Simulation summary

formula	symmetry	functional	M_tot (excl. Ho 4f) [μB per formula unit]
Ce5Ho3N8	#166	r2SCAN	0.00